When the initial uptake of MoCl5 after the inhibitor pyridine (100 Pa; a full layer wherever it stays) on bare Mo(110) surface versus the β-Si₃N₄(0001) surface with 6.0 OH per nm² and 6.0 NH per nm² (precursor at 10 Pa) is calculated with transition-state theory on r2SCAN+rVV10 (no better than guessing on published processes) (remark: this method missed its lab check on sticking probabilities; first steps on ideal surfaces, not a film's selectivity; the slab has a lower form; this approach missed its lab check on selectivity; uptake on Mo(110) may be too high; uptake on hydroxylated Si3N4 may be too high), the log10(rate on Mo(110) / rate on hydroxylated Si₃N₄) at 400 °C is 4.8.